Compound  Space group  System  Theory  Result
NbAlO4  I4_1md  applied [001]–[100] shear of +2.25%  HSE12s  frequency of the lowest Γ-point optical mode (negative values denote imaginary frequencies) 96.58 cm-1
TiHf2Pb3O9  P3m1  -  r²SCAN  volume per atom 14 A^3/atom